First-principles data

[r²SCAN on r²SCAN+rVV10 geometries] Ru(0001)-(1×1)-H with H in all fcc hollows, surface Ru atom (bonded to 12 Ru; 2.1 Å below the surface's top heavy atom; one of 16 alike): net Bader charge of the ruthenium atom in the ground state = 0.04 e, Bader charge of Ru with the core hole (hole charge included) = -0.27 e